Within r2SCAN + Boltzmann transport with a constant mean free path, LaNiSn2 [Cmcm, No. 63] (crystal structure from r2SCAN, cell edges a, c, b in order of increasing length) (remark: this method missed its lab check) is found to have an initial slope dρ_H/dB of the ordinary Hall resistivity for B ∥ a at 295 K (negative if electron-like) of 6.96 ×10⁻¹⁰ m³/C, an ordinary Hall coefficient R0 at 295 K in a weak field parallel to b (negative for electron-like carriers) of 2.60 ×10⁻¹⁰ m³/C, a weak-field ordinary Hall constant at 295 K for a c-axis field (positive if hole-like) of 0.321 ×10⁻¹⁰ m³/C and an ordinary Hall coefficient R0 in the weak-field limit at 295 K, averaged over directions (negative for electron-like carriers) of 3.29 ×10⁻¹⁰ m³/C. Pt3In7 [Im-3m, No. 229] (after r2SCAN structural relaxation) was studied in PBEsol + Boltzmann transport with a constant relaxation time (remark: the same calculation in r2SCAN missed its lab check on Hall coefficients for a constant mean free path; the mean Hall coefficient's sign depends on the scattering that is assumed), where its ordinary RH (295 K, B → 0) equals -0.657 ×10⁻¹⁰ m³/C. L21 Cu2ZrAl was studied in r2SCAN + Boltzmann transport with electron-phonon scattering (remark: this method missed its lab check on Hall coefficients for a constant mean free path), where its ordinary RH (295 K, B → 0) equals -2.20 ×10⁻¹⁰ m³/C and its lattice-scattering-limited Hall mobility at 295 K equals 13 cm²/Vs. Mg4Rh7P6 [Im-3m, No. 229] (after r2SCAN structural relaxation) was studied in HSE06 + Boltzmann transport with a constant mean free path (remark: the same calculation in r2SCAN missed its lab check), where its ordinary RH (295 K, B → 0) equals 11.5 ×10⁻¹⁰ m³/C. YRh2Si [P63/mmc, No. 194] (after r2SCAN structural relaxation) was studied in LAK + Boltzmann transport with a constant relaxation time (remark: the same calculation in r2SCAN missed its lab check on Hall coefficients for a constant mean free path; a component's sign depends on the scattering that is assumed; so anisotropic that a polycrystal's value can lie far from the mean), where its initial slope dρ_H/dB of the ordinary Hall resistivity for B ∥ a at 295 K (negative if electron-like) equals 6.28 ×10⁻¹⁰ m³/C, its weak-field ordinary Hall constant at 295 K for a c-axis field (positive if hole-like) equals 11.8 ×10⁻¹⁰ m³/C and its ordinary Hall coefficient R0 in the weak-field limit at 295 K, averaged over directions (negative for electron-like carriers) equals 8.11 ×10⁻¹⁰ m³/C. CsCl-type YTl (after r2SCAN structural relaxation) was studied in HSE06 + Boltzmann transport with a constant mean free path (remark: the same calculation in r2SCAN missed its lab check), where its ordinary RH (295 K, B → 0) equals -2.01 ×10⁻¹⁰ m³/C. Lu2Ni12P7 [P-6] (r2SCAN structure) was studied in LAK + Boltzmann transport with a constant relaxation time (remark: the same calculation in r2SCAN missed its lab check on Hall coefficients for a constant mean free path; a component's sign depends on the scattering that is assumed; so anisotropic that a polycrystal's value can lie far from the mean), where its initial slope dρ_H/dB of the ordinary Hall resistivity for B ∥ a at 295 K (negative if electron-like) equals 0.977 ×10⁻¹⁰ m³/C, its weak-field ordinary Hall constant at 295 K for a c-axis field (positive if hole-like) equals 9.94 ×10⁻¹⁰ m³/C and its ordinary Hall coefficient R0 in the weak-field limit at 295 K, averaged over directions (negative for electron-like carriers) equals 3.97 ×10⁻¹⁰ m³/C. Within LAK + Boltzmann transport with a constant relaxation time, Nb5N6 [P63/mcm] (r2SCAN structure) (remark: the same calculation in r2SCAN missed its lab check on Hall coefficients for a constant mean free path; a component's sign depends on the scattering that is assumed) is found to have an initial slope dρ_H/dB of the ordinary Hall resistivity for B ∥ a at 295 K (negative if electron-like) of -7.23 ×10⁻¹⁰ m³/C, a weak-field ordinary Hall constant at 295 K for a c-axis field (positive if hole-like) of -1.31 ×10⁻¹⁰ m³/C and an ordinary Hall coefficient R0 in the weak-field limit at 295 K, averaged over directions (negative for electron-like carriers) of -5.26 ×10⁻¹⁰ m³/C. Lu3Pd4 [R-3] (r2SCAN structure) was studied in LAK + Boltzmann transport with a constant relaxation time (remark: the same calculation in r2SCAN missed its lab check on Hall coefficients for a constant mean free path; the mean Hall coefficient's sign depends on the scattering that is assumed), where its initial slope dρ_H/dB of the ordinary Hall resistivity for B ∥ a at 295 K (negative if electron-like) equals -1.57 ×10⁻¹⁰ m³/C, its weak-field ordinary Hall constant at 295 K for a c-axis field (positive if hole-like) equals -2.02 ×10⁻¹⁰ m³/C and its ordinary Hall coefficient R0 in the weak-field limit at 295 K, averaged over directions (negative for electron-like carriers) equals -1.72 ×10⁻¹⁰ m³/C. Within r2SCAN+SOC + Boltzmann transport with a constant mean free path, SrCu2Si2 [I4/mmm] (r2SCAN structure) (remark: the same calculation in r2SCAN missed its lab check) is found to have an initial slope dρ_H/dB of the ordinary Hall resistivity for B ∥ a at 295 K (negative if electron-like) of 0.592 ×10⁻¹⁰ m³/C, a weak-field ordinary Hall constant at 295 K for a c-axis field (positive if hole-like) of -0.167 ×10⁻¹⁰ m³/C and an ordinary Hall coefficient R0 in the weak-field limit at 295 K, averaged over directions (negative for electron-like carriers) of 0.339 ×10⁻¹⁰ m³/C. Within LAK + Boltzmann transport with a constant mean free path, Y6Pt13Ga4 [Im-3m] (r2SCAN structure) (remark: the same calculation in r2SCAN missed its lab check; the mean Hall coefficient's sign depends on the scattering that is assumed) is found to have an ordinary RH (295 K, B → 0) of 0.001 ×10⁻¹⁰ m³/C. Within LAK + Boltzmann transport with a constant relaxation time, Sr3Tl5 [Cmcm, No. 63] (after r2SCAN structural relaxation, unit cell with b < a < c) (remark: the same calculation in r2SCAN missed its lab check on Hall coefficients for a constant mean free path; a component's sign depends on the scattering that is assumed) is found to have an initial slope dρ_H/dB of the ordinary Hall resistivity for B ∥ a at 295 K (negative if electron-like) of -3.09 ×10⁻¹⁰ m³/C, an ordinary Hall coefficient R0 at 295 K in a weak field parallel to b (negative for electron-like carriers) of -3.65 ×10⁻¹⁰ m³/C, a weak-field ordinary Hall constant at 295 K for a c-axis field (positive if hole-like) of -1.12 ×10⁻¹⁰ m³/C and an ordinary Hall coefficient R0 in the weak-field limit at 295 K, averaged over directions (negative for electron-like carriers) of -2.62 ×10⁻¹⁰ m³/C. Within HSE06 + Boltzmann transport with a constant mean free path, La2CuGe6 [Amm2] (r2SCAN structure, axes b < a < c) (remark: the same calculation in r2SCAN missed its lab check; so anisotropic that a polycrystal's value can lie far from the mean) is found to have an initial slope dρ_H/dB of the ordinary Hall resistivity for B ∥ a at 295 K (negative if electron-like) of 8.81 ×10⁻¹⁰ m³/C, an ordinary Hall coefficient R0 at 295 K in a weak field parallel to b (negative for electron-like carriers) of 14.5 ×10⁻¹⁰ m³/C, a weak-field ordinary Hall constant at 295 K for a c-axis field (positive if hole-like) of 8.59 ×10⁻¹⁰ m³/C and an ordinary Hall coefficient R0 in the weak-field limit at 295 K, averaged over directions (negative for electron-like carriers) of 10.6 ×10⁻¹⁰ m³/C. Nb5Pd4As4 [I4/m, No. 87] (after r2SCAN structural relaxation) was studied in HSE06 + Boltzmann transport with a constant relaxation time (remark: the same calculation in r2SCAN missed its lab check on Hall coefficients for a constant mean free path), where its initial slope dρ_H/dB of the ordinary Hall resistivity for B ∥ a at 295 K (negative if electron-like) equals 1.15 ×10⁻¹⁰ m³/C, its weak-field ordinary Hall constant at 295 K for a c-axis field (positive if hole-like) equals 15.8 ×10⁻¹⁰ m³/C and its ordinary Hall coefficient R0 in the weak-field limit at 295 K, averaged over directions (negative for electron-like carriers) equals 6.03 ×10⁻¹⁰ m³/C. Within PBEsol + Boltzmann transport with a constant relaxation time, filled beta-Mn-type Mo3Re2C (after r2SCAN structural relaxation) (remark: the same calculation in r2SCAN missed its lab check on Hall coefficients for a constant mean free path) is found to have an ordinary RH (295 K, B → 0) of -0.432 ×10⁻¹⁰ m³/C. C15 HfNi2 [Fd-3m, No. 227] (after r2SCAN structural relaxation) was studied in HSE06 + Boltzmann transport with a constant relaxation time (remark: the same calculation in r2SCAN missed its lab check on Hall coefficients for a constant mean free path; the mean Hall coefficient's sign depends on the scattering that is assumed), where its ordinary RH (295 K, B → 0) equals 6.12 ×10⁻¹⁰ m³/C. Within r2SCAN + Boltzmann transport with a constant mean free path, YPdSn [Pnma] (r2SCAN structure, axes b < a < c) (remark: this method missed its lab check; a component's sign depends on the scattering that is assumed) is found to have an initial slope dρ_H/dB of the ordinary Hall resistivity for B ∥ a at 295 K (negative if electron-like) of 5.71 ×10⁻¹⁰ m³/C, an ordinary Hall coefficient R0 at 295 K in a weak field parallel to b (negative for electron-like carriers) of -0.444 ×10⁻¹⁰ m³/C, a weak-field ordinary Hall constant at 295 K for a c-axis field (positive if hole-like) of 3.05 ×10⁻¹⁰ m³/C and an ordinary Hall coefficient R0 in the weak-field limit at 295 K, averaged over directions (negative for electron-like carriers) of 2.77 ×10⁻¹⁰ m³/C. Within r2SCAN + Boltzmann transport with a constant mean free path, BaAl2Ge2 [I4/mmm] (r2SCAN structure) (remark: this method missed its lab check) is found to have an initial slope dρ_H/dB of the ordinary Hall resistivity for B ∥ a at 295 K (negative if electron-like) of 21.1 ×10⁻¹⁰ m³/C, a weak-field ordinary Hall constant at 295 K for a c-axis field (positive if hole-like) of -5.31 ×10⁻¹⁰ m³/C and an ordinary Hall coefficient R0 in the weak-field limit at 295 K, averaged over directions (negative for electron-like carriers) of 12.3 ×10⁻¹⁰ m³/C. h-ZrRuAs (after r2SCAN structural relaxation) was studied in HSE06 + Boltzmann transport with a constant relaxation time (remark: the same calculation in r2SCAN missed its lab check on Hall coefficients for a constant mean free path; so anisotropic that a polycrystal's value can lie far from the mean), where its initial slope dρ_H/dB of the ordinary Hall resistivity for B ∥ a at 295 K (negative if electron-like) equals 1.40 ×10⁻¹⁰ m³/C, its weak-field ordinary Hall constant at 295 K for a c-axis field (positive if hole-like) equals 17.2 ×10⁻¹⁰ m³/C and its ordinary Hall coefficient R0 in the weak-field limit at 295 K, averaged over directions (negative for electron-like carriers) equals 6.67 ×10⁻¹⁰ m³/C. L12 Pd3Sn (after r2SCAN structural relaxation) was studied in r2SCAN+SOC + Boltzmann transport with a constant relaxation time (remark: the same calculation in r2SCAN missed its lab check on Hall coefficients for a constant mean free path), where its ordinary RH (295 K, B → 0) equals 40.6 ×10⁻¹⁰ m³/C. Within PBEsol + Boltzmann transport with a constant mean free path, Sc2Pt3Si2 [Pbam, No. 55] (r2SCAN-relaxed structure, c < a < b) (remark: the same calculation in r2SCAN missed its lab check; the mean Hall coefficient's sign depends on the scattering that is assumed; so anisotropic that a polycrystal's value can lie far from the mean) is found to have an initial slope dρ_H/dB of the ordinary Hall resistivity for B ∥ a at 295 K (negative if electron-like) of 19.6 ×10⁻¹⁰ m³/C, an ordinary Hall coefficient R0 at 295 K in a weak field parallel to b (negative for electron-like carriers) of -18.9 ×10⁻¹⁰ m³/C, a weak-field ordinary Hall constant at 295 K for a c-axis field (positive if hole-like) of -16.3 ×10⁻¹⁰ m³/C and an ordinary Hall coefficient R0 in the weak-field limit at 295 K, averaged over directions (negative for electron-like carriers) of -5.18 ×10⁻¹⁰ m³/C. ZrTe3 [P21/m, No. 11] (after r2SCAN structural relaxation, unit cell with b < a < c) was studied in LAK + Boltzmann transport with a constant mean free path (remark: the same calculation in r2SCAN missed its lab check; without dispersion, so weakly bound layers or chains may lie too far apart; a component's sign depends on the scattering that is assumed; so anisotropic that a polycrystal's value can lie far from the mean; numerically unsure, as it hardly conducts in one direction), where its ordinary Hall coefficient R0 in the weak-field limit at 295 K, averaged over directions (negative for electron-like carriers) equals -32.1 ×10⁻¹⁰ m³/C. Within PBEsol + Boltzmann transport with a constant relaxation time, YAuPb [F-43m, No. 216] (after r2SCAN structural relaxation) (remark: the same calculation in r2SCAN missed its lab check on Hall coefficients for a constant mean free path; its Fermi surface is small, so slight doping could change this greatly; it has a gap, or nearly one, in some functional, so may be no metal; the mean Hall coefficient's sign depends on the scattering that is assumed) is found to have an ordinary RH (295 K, B → 0) of -119 ×10⁻¹⁰ m³/C. Within r2SCAN + Boltzmann transport with a constant relaxation time, Ti3AlN [Pm-3m, No. 221] (after r2SCAN structural relaxation) (remark: this method missed its lab check on Hall coefficients for a constant mean free path; the lattice has imaginary phonons at 295 K in one or more functionals) is found to have an ordinary RH (295 K, B → 0) of 8.08 ×10⁻¹⁰ m³/C. Within HSE06 + Boltzmann transport with a constant relaxation time, antiperovskite La3AlN [Pm-3m, No. 221] (after r2SCAN structural relaxation) (remark: the same calculation in r2SCAN missed its lab check on Hall coefficients for a constant mean free path; without dispersion, so weakly bound layers or chains may lie too far apart) is found to have an ordinary RH (295 K, B → 0) of -4.74 ×10⁻¹⁰ m³/C. Within r2SCAN + Boltzmann transport with a constant relaxation time, full-Heusler YPd2Pb (after r2SCAN structural relaxation) (remark: this method missed its lab check on Hall coefficients for a constant mean free path; the lattice has imaginary phonons at 295 K in one or more functionals) is found to have an ordinary RH (295 K, B → 0) of 2.94 ×10⁻¹⁰ m³/C. Sr4In2N [I41/amd, No. 141] (after r2SCAN structural relaxation) was studied in HSE06 + Boltzmann transport with a constant mean free path (remark: the same calculation in r2SCAN missed its lab check; so anisotropic that a polycrystal's value can lie far from the mean), where its initial slope dρ_H/dB of the ordinary Hall resistivity for B ∥ a at 295 K (negative if electron-like) equals 21.4 ×10⁻¹⁰ m³/C, its weak-field ordinary Hall constant at 295 K for a c-axis field (positive if hole-like) equals 9.52 ×10⁻¹⁰ m³/C and its ordinary Hall coefficient R0 in the weak-field limit at 295 K, averaged over directions (negative for electron-like carriers) equals 17.5 ×10⁻¹⁰ m³/C. Within PBEsol + Boltzmann transport with a constant relaxation time, LaNi2Si2 [I4/mmm, No. 139] (after r2SCAN structural relaxation) (remark: the same calculation in r2SCAN missed its lab check on Hall coefficients for a constant mean free path) is found to have an initial slope dρ_H/dB of the ordinary Hall resistivity for B ∥ a at 295 K (negative if electron-like) of 1.67 ×10⁻¹⁰ m³/C, a weak-field ordinary Hall constant at 295 K for a c-axis field (positive if hole-like) of -1.83 ×10⁻¹⁰ m³/C and an ordinary Hall coefficient R0 in the weak-field limit at 295 K, averaged over directions (negative for electron-like carriers) of 0.504 ×10⁻¹⁰ m³/C. Within LAK + Boltzmann transport with a constant relaxation time, Zr6CoAs2 [P-62m, No. 189] (after r2SCAN structural relaxation) (remark: the same calculation in r2SCAN missed its lab check on Hall coefficients for a constant mean free path; so anisotropic that a polycrystal's value can lie far from the mean) is found to have an initial slope dρ_H/dB of the ordinary Hall resistivity for B ∥ a at 295 K (negative if electron-like) of -1.60 ×10⁻¹⁰ m³/C, a weak-field ordinary Hall constant at 295 K for a c-axis field (positive if hole-like) of 6.73 ×10⁻¹⁰ m³/C and an ordinary Hall coefficient R0 in the weak-field limit at 295 K, averaged over directions (negative for electron-like carriers) of 1.18 ×10⁻¹⁰ m³/C. LaFe4P12 [Im-3] (r2SCAN structure) was studied in LAK + Boltzmann transport with a constant mean free path (remark: the same calculation in r2SCAN missed its lab check), where its ordinary RH (295 K, B → 0) equals 8.72 ×10⁻¹⁰ m³/C. Ta2CrB2 [P4/mbm] (r2SCAN structure) was studied in r2SCAN+SOC + Boltzmann transport with a constant relaxation time (remark: the same calculation in r2SCAN missed its lab check on Hall coefficients for a constant mean free path; a component's sign depends on the scattering that is assumed), where its initial slope dρ_H/dB of the ordinary Hall resistivity for B ∥ a at 295 K (negative if electron-like) equals -15.1 ×10⁻¹⁰ m³/C, its weak-field ordinary Hall constant at 295 K for a c-axis field (positive if hole-like) equals -29.3 ×10⁻¹⁰ m³/C and its ordinary Hall coefficient R0 in the weak-field limit at 295 K, averaged over directions (negative for electron-like carriers) equals -19.9 ×10⁻¹⁰ m³/C. Within r2SCAN + Boltzmann transport with a constant mean free path, PtHg2 [P4/mmm, No. 123] (after r2SCAN structural relaxation) (remark: this method missed its lab check; the lattice has imaginary phonons at 295 K in one or more functionals; the mean Hall coefficient's sign depends on the scattering that is assumed; the bands' parts of the mean Hall coefficient nearly cancel, so unequal scattering could change even its sign) is found to have an initial slope dρ_H/dB of the ordinary Hall resistivity for B ∥ a at 295 K (negative if electron-like) of 0.623 ×10⁻¹⁰ m³/C, a weak-field ordinary Hall constant at 295 K for a c-axis field (positive if hole-like) of 0.551 ×10⁻¹⁰ m³/C and an ordinary Hall coefficient R0 in the weak-field limit at 295 K, averaged over directions (negative for electron-like carriers) of 0.599 ×10⁻¹⁰ m³/C.